Simulation summary

| Crystal | Space group | Theory | Result |
|---|---|---|---|
| rhombohedral Ra4BiP3H4 | R3m | r²SCAN | crystal density 5.717 g/cm3; mean nearest-neighbour (NN) spacing 2.022 Å; a-axis length 10.43 Å; lattice parameter c 11.20 Å; average distance from the Bi site to the atoms in its nearest-neighbour shell 1.831 Å |
| rhombohedral CsYSe2 | R-3m | vdW-DF-C09 | formation energy -1.96 eV atom⁻¹ |